First-principles data

Compound, Space group, Case, Theory, Remark, Result
bixbyite diindium trioxide, -, "In-site vacancy complexed with Ga at the In position (V_{In}–Ga_{In}), In sites with 6 O ligands, mean bond length 2.19 Å, and 6 O ligands, mean bond length 2.19 Å, net spin moment 2 μB when the charge is +1 and 1 μB when it is 0", HSE06 hybrid DFT, the same atoms are lower as another defect; such energies were too low in their lab check, vertical photoluminescence energy for electron capture at charge +1 0.66 eV; vertical photoionization energy for electron emission from charge state 0 2.58 eV
zinc blende gallium monoarsenide, F-43m, "Ga-site vacancy complexed with O at the As position (V_{Ga}–O_{As}), net spin moment: 1 μB for charge -1, 0 μB for charge -2", DD-r2SCAN, such values missed their lab check, vertical photoluminescence energy for electron capture at charge -1 0.60 eV; vertical photoionization energy for electron emission from charge state -2 0.96 eV; classical (Franck-Condon) emission energy for radiative hole capture at charge -2 0.39 eV; Franck-Condon photoionization energy for hole release from charge -1 0.74 eV
4H-carborundum, -, "Si-site vacancy complexed with N at the C position (V_{Si}–N_{C}), C_h–Si_k site pair, total magnetization 1 μ_B (q = -2) and 0 μ_B (q = -3)", HISS, such values missed their lab check, vertical photoluminescence energy for electron capture at charge -2 0.13 eV; vertical photoionization energy for electron emission from charge state -3 1.07 eV; classical (Franck-Condon) emission energy for radiative hole capture at charge -3 2.61 eV; Franck-Condon photoionization energy for hole release from charge -2 3.55 eV
beta-Ga2O3, C2/m, "vanadium (V, which isn't a vacancy) on Ga's site, on the Ga site with 6 O neighbours at a mean 2.00 Å, net spin 0 μB at charge +2 and 1 μB at charge +1, in a metastable form at charge +2", DD-r2SCAN, the host also self-traps holes; such values missed their lab check, classical (Franck-Condon) emission energy for radiative hole capture at charge +1 0.20 eV; Franck-Condon photoionization energy for hole release from charge +2 2.73 eV
monoclinic zirconium(IV) oxide, P21/c, "Pd at the Zr position (Pd_{Zr}), net spin moment: 0 μB for charge -2, 1 μB for charge -3", DD-r2SCAN, the host also self-traps holes; such values missed their lab check, classical (Franck-Condon) emission energy for radiative hole capture at charge -3 3.12 eV; Franck-Condon photoionization energy for hole release from charge -2 5.78 eV
monoclinic HfO2, P21/c, "In on Hf's site next to interstitial H, net spin 1 μB at charge +1 and 0 μB at charge 0", HSE06 hybrid DFT, such energies were too low in their lab check, vertical photoluminescence energy for electron capture at charge +1 3.78 eV
diamond cubic Si, Fd-3m, "Bi on Si's site next to Pt on Si's site, net spin 0 μB at charge +1 and 1 μB at charge 0", HSE06 hybrid DFT, the spin is unsure; such energies were too low in their lab check, vertical photoluminescence energy for electron capture at charge +1 0.43 eV; vertical photoionization energy for electron emission from charge state 0 0.84 eV; classical (Franck-Condon) emission energy for radiative hole capture at charge 0 0.30 eV; Franck-Condon photoionization energy for hole release from charge +1 0.71 eV
A-lanthanum sesquioxide, -, "C at the La position (C_{La}), total spin moment of 1 μB in the -2 charge state and 2 μB in the -3 charge state, with a metastable structure in the -2 charge state", HSE06 hybrid DFT, one charge is never the lowest (negative U); the same atoms are lower as another defect; the host also self-traps holes; such energies were too low in their lab check, classical (Franck-Condon) emission energy for radiative hole capture at charge -3 2.19 eV; Franck-Condon photoionization energy for hole release from charge -2 4.70 eV